DFT results

compound  symmetry  system  functional  calculated widest band gap in the vicinity of the Fermi level [eV]  calculated occupied-unoccupied gap [eV]  experiment
In2Po5  -  two-dimensional (2D) nanosheet  HSE06  1.427  1.427  -
SiGe  Pmma  Ga substituting for Si (site 3 of 3), 1 in 24  HSE06  0.794  0.000  Si0.5Ge0.5 (alloy, amorphous): optical gap 1.45 eV (film, hydrogenated a-Si,Ge:H, about 50 at.% Ge, glow discharge, Tauc plot)